DFT results

an adlayer of AlCl on Mo(110), 1.12 nm² cell by optB88-vdW//rev-vdW-DF2 (remark: not checked against measurements; at best metastable in rev-vdW-DF2; lies above a mixture of thinner and denser layers in rev-vdW-DF2) → mean energy of adsorption per adsorbed species at 5.3 nm⁻² (more negative = stronger binding, zero = unbound) -2.86 eV